HSE predicts that ScCo3Al2 [P4/mmm] has an E$_{form}$ of -0.3 eV atom⁻¹.